Computed values

Compound	Symmetry	Theory	Mean Ta on-site force constant [N/m]	Mean S on-site force constant [N/m]	Mean Br on-site force constant [N/m]
Ta3SBr7	Cm	r2SCAN+rVV10	298	222	108